First-principles data

| Compound | Symmetry | Case | Method | Remark | Result |
|---|---|---|---|---|---|
| Na2Nb2Se3S | P3m1 | - | DD-r²SCANH | - | theoretical lowest direct bandgap 1.664 eV |
| Ag2Sn2Te3 | P21/c | - | PBEsol | - | volume 26.8 Å^3/atom |
| Mn2AgSnTe4 | I-42m | cell parameters taken from Mn2AgSnSe4 | PBEsol+DMFT | - | maximum PM-phase persistent d-shell moment 3.814 Bohr magnetons; instantaneous d-shell moment (maximum over sites) 3.904 Bohr magnetons |
| CaAgBi | P-6m2 | - | PBEsol | - | E_f -0.52 eV per atom |
| Y8Ni | P-62m | - | PBEsol+SOC | - | near-Fermi-level density of states (DOS, window half-width ≈ 0.2 eV) 1.274 states/eV per atom |
| Ba2SrAl2SnO9 | P-3m1 | +2.25% biaxial strain parallel to (0001) | r2SCAN | doubtful: the average over energy may be far from the value at the Fermi level itself, and can even change the other way | near-Fermi-level density of states (DOS, window half-width ≈ 0.4 eV) 0.680 states/eV per atom |
| Hf2WV2Se10 | P-3m1 | - | r²SCAN+rVV10 | - | volume 22.4 Å^3/atom |
| ZrSe2O6 | P-3m1 | +1.5% biaxial strain parallel to (0001) | HSE06+D3 | doubtful: it relaxed to a cell whose proportions differ from the given one's by over 8% | m_e* 0.82 m0 |
| IrCo4Ni2 | R3m | -1% biaxial strain parallel to (0001) | r2SCAN | - | strain component in the direction normal to (0001) 0.599 % |
| SrCaSb4O8 | Cm | - | DD-RSH-CAM | - | onset of the high-absorption region (α ≥ 10/μm) 5.194 eV; R at 589 nm 10.66 %; refractive index at 589 nm 1.970; extinction coefficient at 589 nm 0.000; refractive index at 193 nm 2.325; extinction coefficient at 193 nm 0.787 |
| La2ScAlO6 | C2/m | - | PBEsol0 | - | theoretical lowest direct bandgap 6.245 eV |
| MoW2Ge | Ama2 | - | PET-OMat-S (machine-learned potential) | - | E_f 0.06 eV per atom |